r2SCAN+rVV10//rev-vdW-DF2 predicts that the reaction 3/2 Zn(C2H5)2(g) + 1/2 [IrCl3]2(g) → Ir(s) + 3/2 ZnCl2(g) + 3/2 C2H4(g) + 3/2 C2H6(g) (remark: this method missed its lab check, putting depositions too far uphill) has a ΔEel for the reaction of -4.31 eV, a Gibbs reaction energy at 200 °C, all gases at 1 bar each of -5.88 eV, a Gibbs reaction energy at 300 °C, all gases at 1 bar each of -6.19 eV and a Gibbs reaction energy at 400 °C, all gases at 1 bar each of -6.49 eV.
r2SCAN+rVV10 gives a free-standing (001) slab of polar orthorhombic (Pca21) HfO2 with 6 cation layers (polar axis c, positive face has 1 O swapped out for N and negative face gains an equal number of H⁺ per 26 Å² cell) (remark: not checked against measurements) a Δd_1,2/d_bulk (cation layers counted from the positive-polarization face) of -11.5 %, a Δd_2,3/d_bulk (cation layers counted from the positive-polarization face) of 1.0 %, a Δd_3,4/d_bulk (cation layers counted from the positive-polarization face) of -1.0 %, a Δd_4,5/d_bulk (cation layers counted from the positive-polarization face) of 0.4 % and a Δd_5,6/d_bulk (cation layers counted from the positive-polarization face) of -1.3 %.
r2SCAN+rVV10 gives tricarbonyl(1,3-cyclohexadiene)ruthenium adsorbed on W(110), with half a layer of O in threefold hollows (2×1) (coverage 0.88 per nm², intact) (remark: a bond of the surface opens) a length of the shortest adsorbate-to-surface Ru-W bond of 2.90 Å, a length of the shortest adsorbate-to-surface C-W bond of 2.10 Å, a length of the shortest adsorbate-to-surface O-W bond of 2.16 Å, a largest change in d(Ru–C) from the free to the adsorbed molecule of 0.130 Å, a largest change in d(C–O) from the free to the adsorbed molecule of 0.125 Å and a largest adsorption-induced change in C-C bond length of -0.022 Å.
hybrid DFT (HSE06) gives F on O's site in Si2N2O in Cmc21 (in its lowest form at each charge) (remark: not checked against measurements) a lowest principal value of the defect elastic dipole, q = -1, Fermi energy at the valence-band maximum (expansion positive) of -10.5 eV, a middle of the three eigenvalues of the elastic dipole P, charge state q = -1, Fermi level pinned at the VBM, P > 0 for expansion of -2.1 eV and a largest elastic dipole eigenvalue at charge -1, Fermi energy at the valence-band maximum (positive if the lattice expands) of 1.3 eV.
ωB97M-V//ωB97X-D3(BJ) gives the gas-phase dissociative electron attachment e⁻ + ZnEt(OSiMe3) → ZnEt + OSiMe3⁻ (remark: not checked against measurements) a reaction threshold energy from thermochemistry at 0 K of 1.65 eV.
HSE06 on r2SCAN geometries gives an O atom (bonded to 2 Ga and 1 Zn; 3.46 Å from the defect) at an O vacancy holding two H (charge 0; as two H on metals; the missing O was bonded to 3 Ga; nearest metals Ga at 1.8 Å, Ga at 2.0 Å, Ga at 2.4 Å, Ga at 2.8 Å and Zn at 3.2 Å) in In-Ga-Zn oxide (amorphous, 1:4:1 metal atomic ratio) (remark: such values missed their lab check; a learned potential made the glass) a ¹⁷O C_Q of 5.18 MHz.
r2SCAN+rVV10 with HSE06 band edges + a hydrogenic model with r2SCAN's band mass gives a silicon-for-tellurium substitution (Si_Te) in rhombohedral germanium(II) telluride (dopant-favourable growth limit, (Δμ_Si, Δμ_Te) = (-0.11, -0.08) eV with respect to the elements) (remark: not checked against measurements) a charge-state 0 formation energy (EF at the VB maximum) of 1.81 eV and a charge-state -1 formation energy (EF at the VB maximum) of 1.81 eV.
HSE06 on r2SCAN geometries gives an In atom (bonded to 5 O; to 6 O without the defect; 2.15 Å from the defect) at an O vacancy (charge 0; the missing O was bonded to 3 In; nearest metals In at 1.7 Å, In at 2.0 Å, In at 2.1 Å, In at 3.7 Å and In at 3.7 Å) in a-In-Ga-O (cation ratio In:Ga = 3:1) (remark: such values missed their lab check, which had only other elements; a learned potential made the glass; the structure isn't a minimum in HSE06; it may ionize in a larger cell) an indium-115 quadrupolar coupling C_Q of -168 MHz.
PBEsol ΔSCF on r2SCAN+rVV10 geometries gives a C atom (in C12H31MoN4; bonded to 3 H and C; one of 6 alike) of reacted Mo(NtBu)2(NMe2)2 (turned into C12H31MoN4 (with H from the slab, on O)) on OH-terminated amorphous SiO2 (4.1 OH nm⁻²) (at a coverage of 0.34/nm²) (remark: not checked against measurements; one small patch, and a learned potential made the glass; the surface is metastable, as it has a lower form; other products may be lower) a core-level C 1s binding-energy shift (relative to C bonded to 3 H and C in gaseous Mo(NtBu)2(NMe2)2) of -0.06 eV.
r2SCAN ΔSCF on r2SCAN+rVV10 geometries predicts that a surface Cu atom (bonded to H and 9 Cu; level with the adsorbate-free surface's top heavy atom; one of 3 alike) beside reacted GeH4 (split into GeH3 (on Cu) and H (on Cu)) on pristine Cu(111) (at a coverage of 1.14/nm²) (remark: its lab check passed, but had no case like this; other products may be lower) has a binding energy of the Cu 2p3/2 photoemission line (zero at the Fermi level, calibrated using one measured line) of 932.69 eV, a Cu 2p3/2 BE shift from the substrate signal of -0.11 eV, a ΔBE_initial(Cu 2p3/2) vs. substrate peak of -0.17 eV and a final-state (screening) contribution to the Cu 2p3/2 binding energy shift from the substrate line of 0.06 eV.
PBEsol ΔSCF on r2SCAN+rVV10 geometries gives a C atom (bonded to 3 H and C) of intact adsorbed Pt(MeCp)Me3 on bare amorphous InGaZnO4 (coverage 0.86 per nm²) (remark: not checked against measurements; one small patch, and a learned potential made the glass) a core-level C 1s binding-energy shift (relative to C bonded to 3 H and C in gaseous Pt(MeCp)Me3) of 0.18 eV.
r2SCAN with semicore states gives an O atom (bonded to 4 Ga at 1.91 to 2.23 Å) in Ga2O3 in the amorphous phase (non-defective cell, melt-quench realization 3) (remark: such values missed their lab check; a learned potential made the glass) a ¹⁷O C_Q of 2.35 MHz.